First-principles data

According to LAK, Sn on the P site (SnP) (site 2 of 5) in Al4 As3 Ga4 P5 [No. 8] (substitution level 1/10) (remark: doubtful: the moment doesn't fit the electron count, so bands are partly filled on this k-mesh) has a theoretical widest gap near the Fermi level of 0.932 eV and a theoretical gap between filled and empty levels of 0.000 eV.

At the PBE0 level, ordered Ge0.25Si0.75O2 [No. 10] shows a theoretical widest gap near the Fermi level of 6.720 eV and a theoretical gap between filled and empty levels of 6.720 eV.